First-principles data

We ran the study of adsorption in BEEF-vdW (on RPBE's structures) on a (10-1) slab of monoclinic Zr2TaC2 (C2/c, monoclinic) and found that its spread of the adsorption energy of CO over BEEF-vdW's ensemble is 0.38 eV.
When a (111) slab of cubic Li2AuGe (F-43m, cubic) is calculated with the study of adsorption in BEEF-vdW (on RPBE's structures), the spread of the adsorption energy of CO over BEEF-vdW's ensemble is 0.23 eV.
When a (10-11) slab of hexagonal HoRh6GeSi3 (P-6m2, hexagonal) is calculated with the study of adsorption in BEEF-vdW (on RPBE's structures), the spread of the adsorption energy of CO over BEEF-vdW's ensemble is 0.13 eV.